r2SCAN meta-GGA gives the (010) surface of Sr2YSbO6 (P21/c) (8.8 Å film) a surface energy of 1.36 J/m2.

MACE-MPA-0 (machine-learned potential) gives the (110) facet of Ba-Sr-Mg-In compound BaSrMgIn (F-43m) (film thickness 5.8 Å) a surface energy of 0.35 J/m2.

DFT (PBEsol) predicts that the (001) surface of Y2FeC2 (C2/m) (5.6 Å film) has a surface energy of 1.95 J/m2.

r2SCAN meta-GGA gives the (010) surface of TiRuSi (Pnma) (5.9 Å film) a surface energy of 2.56 J/m2.

MACE-MPA-0 (machine-learned potential) gives the (100) facet of Mg2IrSi2 (magnesium iridium silicide) (P4/mbm) (film thickness 12.4 Å) a surface energy of 1.19 J/m2.

r²SCAN+SOC predicts that the (010) facet of V-W-Mo compound V3W2Mo3 (Immm) (film thickness 10.9 Å) (remark: doubtful: it includes the strain energy of another functional's geometry) has a surface energy of 3.10 J/m2.

DFT-LDA predicts that the (010) facet of Ga2V2O7 (gallium vanadium oxide) (C2/m) (film thickness 8.5 Å) (remark: doubtful: it includes the strain energy of another functional's geometry) has a surface energy of 1.20 J/m2.

MACE-MPA-0 (machine-learned potential) gives the (11-20) facet of Tl3AsSe3 (R3m) (film thickness 4.9 Å) a surface energy of 0.14 J/m2.

MEAM (force field) predicts that the (0001) surface of Mn2Fe4Ni (R-3m) (13.9 Å film) has a surface energy of 2.09 J/m2.

GAM predicts that the (100) facet of Ba-Ni-Ga compound BaNiGa3 (I4mm) (film thickness 8.8 Å) (remark: doubtful: it includes the strain energy of another functional's geometry) has a surface energy of 0.58 J/m2.

optB88-vdW predicts that the (110) surface of Hf2MnRh (P4/mmm) (4.5 Å film) (remark: doubtful: it includes the strain energy of another functional's geometry) has a surface energy of 2.23 J/m2.

PET-OMat-S (machine-learned potential) predicts that the (100) facet of Ti-Ni-Cu compound TiNi2Cu (Pmmn) (film thickness 4.2 Å) has a surface energy of 1.95 J/m2.

DFT (PBEsol) gives the (10-11) surface of Ca4Pt3 (R-3m) (4.1 Å film) a surface energy of 0.80 J/m2.

HSE06 hybrid DFT predicts that the (110) facet of Sc-Nb-Zn compound Sc2NbZn (P4/mmm) (film thickness 8.7 Å) (remark: doubtful: it includes the strain energy of another functional's geometry) has a surface energy of 1.32 J/m2.

HISS predicts that the (001) facet of TiNi4P2 (titanium nickel phosphide) (P42/mnm) (film thickness 8.8 Å) (remark: doubtful: it includes the strain energy of another functional's geometry) has a surface energy of 2.10 J/m2.

optB88-vdW predicts that the (010) facet of K2PbSSe (P21/m) (film thickness 8.6 Å) (remark: doubtful: it includes the strain energy of another functional's geometry) has a surface energy of 0.28 J/m2.

r2SCAN meta-GGA predicts that the (001) surface of KLiO (Cmce) (9.6 Å film) has a surface energy of 0.92 J/m2.

DFT (PBEsol) predicts that the (010) facet of Ti2WCo3Ge3 (titanium tungsten cobalt germanide) (Amm2) (film thickness 20.9 Å) has a surface energy of 2.56 J/m2.

HSE06 hybrid DFT gives the (010) facet of Ba2RuO2Se2 (C2/m) (film thickness 10.0 Å) (remark: doubtful: it includes the strain energy of another functional's geometry) a surface energy of 0.63 J/m2.

HISS predicts that the (010) facet of BaV2O6 (barium vanadium oxide) (C2/m) (film thickness 3.7 Å) (remark: doubtful: it includes the strain energy of another functional's geometry) has a surface energy of 0.29 J/m2.

PBEsol+SOC predicts that the (110) facet of B1 NdN (film thickness 3.5 Å) has a surface energy of 1.09 J/m2.

HSE06 hybrid DFT predicts that the (100) surface of ThCuPO (P4/nmm) (3.9 Å film) (remark: doubtful: it includes the strain energy of another functional's geometry) has a surface energy of 1.27 J/m2.

r²SCAN+SOC gives the (100) surface of LaZn4 (Cmcm) (12.5 Å film) (remark: doubtful: it includes the strain energy of another functional's geometry) a surface energy of 1.12 J/m2.

DFT (PBEsol) predicts that the (10-10) facet of Y-Rh-Zn compound YRhZn (P-62m) (film thickness 12.2 Å) has a surface energy of 1.51 J/m2.

HSE06 hybrid DFT gives the (010) facet of TaNbMnB4 (tantalum niobium manganese boride) (Imm2) (film thickness 4.8 Å) (remark: doubtful: it includes the strain energy of another functional's geometry) a surface energy of 3.66 J/m2.

PET-OMat-S (machine-learned potential) predicts that the (010) facet of Hf5Zr2N2 (hafnium zirconium nitride) (C2/m) (film thickness 8.8 Å) has a surface energy of 1.46 J/m2.

r2SCAN meta-GGA gives the (010) facet of Cu2HgGeSSe3 (Cm) (film thickness 12.1 Å) a surface energy of 0.48 J/m2.

Measurements on GaAs (F-43m) find a surface energy of 0.87 J/m² ((110) face, fracture energy, fracture experiments). DFT (PBEsol) predicts that the (001) facet of SC16 GaAs (film thickness 3.5 Å) has a surface energy of 0.39 J/m2.

r2SCAN meta-GGA predicts that the (11-20) facet of Ni-Ag-In compound Ni2AgIn2 (P3m1) (film thickness 8.6 Å) has a surface energy of 1.10 J/m2.

r²SCAN+SOC predicts that the (111) facet of Ca-Rh compound Ca8Rh (Fm-3m) (film thickness 12.7 Å) has a surface energy of 0.43 J/m2.

HSE06 hybrid DFT gives the (001) surface of LaAl3O6 (C2/c) (5.4 Å film) a surface energy of 1.18 J/m2.

r²SCAN+D3(BJ) predicts that the (001) facet of tetragonal CsO2 (film thickness 17.9 Å) (remark: doubtful: it includes the strain energy of another functional's geometry) has a surface energy of 0.19 J/m2.